ordered Mg0.25Cd0.75S0.75Se0.25 (Pmmm), +0.75% biaxial strain in the (100) plane by optB88-vdW => density of states within about 0.2 eV of the Fermi energy 0.093 states/eV per atom, energy relative to the unstrained structure 0.947 meV per atom, mean in-plane stress (negative in compression) 0.917 GPa
SiO2 (silica) (P6322), -0.8% uniaxial strain along [11-20] by HSE => electron effective mass 0.57 m₀ [experiment: SiO2 (amorphous): electron mass 0.5 m_e (film, tunnelling effective mass, thermally grown thin oxide, Fowler-Nordheim tunnelling)]
ordered K0.5Na0.5Zn0.5Cd0.5Sb0.5P0.5 (P3m1) by r²SCAN => hole effective mass (harmonic mean over directions) 0.149 m₀, optical transition energy (median) 3.412 eV
Fe2ZnSi (P4/mmm), +4.5% uniaxial strain along [001] by LDA (VWN) => net magnetization 0.34 μB/atom